First-principles data

## Rh₂ZnSn₄ [R3̄m, #166]
DFT-PBEsol results
remark: without LO-TO splitting
maximum zone-center phonon frequency (no LO-TO splitting): 227 cm-1

## Ge₈S₃Te₅ [Pm, #6]
DFT-HSE06 results
calculated largest energy gap near the Fermi level: 0.255 eV
calculated gap between the highest occupied and lowest unoccupied levels: 0.255 eV